First-principles data

crystal  symmetry  system  functional  remark  result
tetragonal silver gallium germanide AgGa$_{2}$Ge  P4/mmm  -  r2SCAN  doubtful: it relaxed to a cell whose proportions differ from the given one's by over 8%  lowest optical phonon at the zone centre (negative if imaginary) -46.49 cm⁻¹
rhombohedral yttrium aluminum oxide YAl$_{3}$O$_{6}$  R3  +2.25% [0001] uniaxial strain, lateral dimensions fixed  r2SCAN  -  lowest optical phonon at the zone centre (negative if imaginary) 167.1 cm⁻¹; mean electronic relative permittivity 3.474; long-wavelength refractive index (mean over directions) 1.864; birefringence (extraordinary less ordinary index) -0.029